## ThGeO4 (I41/a)
an optimally tuned hybrid (PBE-based) results
tuned share of exact exchange at short range: 27.4 %
spread of the Wannier function that it's tuned on: 1.03 Å²

## ThOS (P4/nmm)
an optimally tuned hybrid (PBE-based) results
tuned share of exact exchange at short range: 28.9 %
spread of the Wannier function that it's tuned on: 2.40 Å²